DFT results

| Crystal | Case | Theory | Remark | Mean ICOHP of the intact back bonds to O before the modification (surface Sr bonded to 1 F of the added atoms) [eV] | Mean ICOHP of the intact back bonds to O after the modification (surface Sr bonded to 1 F of the added atoms) [eV] |
|---|---|---|---|---|---|
| bare TiO2-terminated tetragonal SrTiO3(001) after adsorption of 9.9 HF per nm² | surface unit cell of 1.21 nm² | r2SCAN+rVV10 | a rebuilt layer, which a real surface needn't reach; from a provisional projection | -0.57 | -0.54 |